{"compound": "KAgBi2S4", "space_group": "C2/m, no. 12", "method": "HSE", "calculated electronic band gap [eV]": 1.62}
{"compound": "Ti2Ta5In", "space_group": "P4/mmm", "method": "GGA-PBEsol", "calculated electronic band gap [eV]": 0.00}
{"compound": "CsNaB2Se6", "space_group": "P1, no. 1", "method": "DD-r2SCANH with spin-orbit coupling", "calculated electronic band gap [eV]": 3.02}
{"compound": "AgI3", "space_group": "P-6m2, no. 187", "method": "HSE", "calculated electronic band gap [eV]": 0.56}